{"compound": "Fr₂SiTe₄", "space_group": "C2/m", "method": "r2SCAN+rVV10", "energy above hull [meV/atom]": 0.0, "density [g/cm³]": 5.26, "formation energy with spin-orbit coupling [eV/atom]": -0.717}
{"compound": "C₁₂H₈Br₂N₂O₂Ru", "space_group": "Pc", "method": "r2SCAN+rVV10", "electrons per atom (filled shells, N 2p)": 3.4, "band centre from the valence band top (filled shells, N 2p) [eV]": -5.25, "electrons per atom (filled shells, H 1s)": 0.7, "band centre from the valence band top (filled shells, H 1s) [eV]": -6.23, "electrons per atom (filled shells, Ru 4d)": 6.8, "band centre from the valence band top (filled shells, Ru 4d) [eV]": -2.72}